Computed values

## tetragonal tantalum phosphide (TaP) [I41md, tetragonal], free-standing (001) nanofilm (thickness 1.14 nm), 8 atomic planes, different top and bottom terminations (top: Ta), ordered array of 9 Cl adatoms per nm² on the upper surface
PBEsol on rescaled r2SCAN geometries results
Fermi-level DOS normalized per conductor atom: 0.353 states/(eV atom)

## •Si≡Si3 defect near the HfO2/Si(001) interface, 0.7 Å into the Si from interface 2, the lower (001) face of Si against HfO2, total charge 0, reaction: Si-Cl + H2O → Si-OH + HCl
HISS results
remark: one path at one site in one model; an end point may not be fully relaxed; the path dips below its end; not checked against measurements
barrier height for the reverse reaction: 1.30 eV
ΔE_rxn: -0.29 eV

## P transport along the coincidence interface of Cu(111) with TaN(0001) of WC type, N-terminated, 4:3 lattice match, 30° rotation, strains of -0.6% and -0.6% in TaN
r²SCAN results
remark: this method missed its lab check; an idealized interface
migration energy of the P–vacancy pair on Cu sites along [-101]: 1.32 eV
migration energy of the P–vacancy pair on Cu sites along [1-21]: 1.32 eV

## (10-11) surface of hexagonal (P-3m1) La2O3, Δμw = -1.5 eV relative to an isolated H2O molecule at 0 K, most stable of the terminations sampled
r2SCAN+rVV10 results
remark: not checked against measurements
θ_H2O: 5.5 H2O per nm²

## added nitrogen atom in amorphous Ir45Ta55, one cell, lowest-energy site, Ta neighbor distances 2.07, 2.08, 2.16, 2.21, 2.29, 2.42 Å
r²SCAN results
remark: a learned potential made the glass
AIM charge of N: -1.76 e
N partial volume (approx.): 5.2 Å3
greatest distance moved by a host atom (one of the iridium atoms): 0.48 Å

## o-hafnia [Pca21, orthorhombic], N replacing O paired with C replacing O, charge 0, spin 1/2, on the O site with 4 Hf at a mean 2.18 Å and the O site with 4 Hf at a mean 2.18 Å, about C1 symmetry, nucleus: O with 3 Hf at 2.04 to 2.15 Å, 2.73 Å from the atom with the most spin
r2SCAN on HSE06 geometries results
remark: the electron may be partly the host's own
¹⁷O quadrupolar coupling constant CQ: 1.60 MHz
atomic spin population (Voronoi partitioning): 0.032 electrons

## diamond-cubic Ge [Fd-3m], Si on Ge's site next to interstitial O, at the measured lattice, charge 0, Cs symmetry, local vibrational mode: the 3rd highest of 4, mainly a stretch of Ge-Si
RPBE results
harmonic frequency calculated in the 64-atom host supercell with one k-point: 413 cm-1

## amorphous In-Zn-O with In:Zn = 1:3, O atom (bonded to 2 In and 2 Zn; 2.77 Å from the defect) at an O vacancy (charge +2; the missing O was bonded to 1 In and 4 Zn; nearest metals Zn at 2.0 Å, Zn at 2.1 Å, Zn at 2.3 Å, In at 2.4 Å and Zn at 3.0 Å)
LAK on r2SCAN geometries results
remark: such values missed their lab check; a learned potential made the glass; includes a lasting rearrangement of the glass
¹⁷O quadrupolar coupling constant C_Q: 2.69 MHz